Computed values

At the RPBE//r2SCAN+rVV10 level, the etch step (*O)SiF3 + CHF3(g) → *OCHF2 + SiF4(g) (CHF3 breaking the last Si-O back bond; once the site has reacted with 2 HF) on a-SiO2 with a surface fluorine concentration of 4.1 at./nm² (initial d(Si-F) = 1.56, 1.57, 1.57 Å and d(Si-O) = 1.60 Å at the reacting Si, 1.60 Å bond broken, cell area 1.45 nm²) (remark: r2SCAN+rVV10 missed its lab check on barriers; a lower path may exist; one patch of a glass that a learned potential made; one site of one small amorphous model; the surface is metastable, as it has a lower form) shows an Ea (from the adsorbed state) of 3.69 eV, a saddle-point energy relative to the separated-reactant asymptote of 3.83 eV, a backward activation energy Ea,b (adsorbed products as reference) of 3.65 eV and an overall energy barrier (largest increase from any state to a subsequent one, including desorption) of 3.83 eV.